Simulation summary

LAK on r2SCAN geometries run on amorphous InGaZnO4 cooled from the melt at 270 K/ps, In atom (bonded to 5 O at 2.07 to 2.38 Å), defect-free, quenched sample 7 (remark: such values missed their lab check, which had only other elements; a learned potential made the glass) finished: quadrupole coupling constant C_Q of ¹¹⁵In = 376 MHz
r²SCAN run on non-crystalline In2O3, In atom (bonded to 5 O; 3.24 Å from the defect) at interstitial H (charge +1; as a hydroxyl; nearest metals In at 2.7 Å, In at 2.8 Å, In at 3.1 Å, In at 3.2 Å and In at 3.2 Å) (remark: such values missed their lab check, which had only other elements; a learned potential made the glass; includes a lasting rearrangement of the glass) finished: quadrupole coupling constant C_Q of ¹¹⁵In = -164 MHz, asymmetry η_Q of the quadrupole coupling tensor = 0.81
LAK on r2SCAN geometries run on amorphous In-Ga-Zn oxide (In:Ga:Zn = 2:1:1), In atom (bonded to 5 O; 2.69 Å from the defect) at an O vacancy (charge +2; the missing O was bonded to 3 In and 1 Zn; nearest metals In at 2.2 Å, In at 2.6 Å, Zn at 2.7 Å, In at 2.7 Å and In at 3.3 Å) (remark: such values missed their lab check, which had only other elements; a learned potential made the glass; includes a lasting rearrangement of the glass) finished: quadrupole coupling constant C_Q of ¹¹⁵In = 239 MHz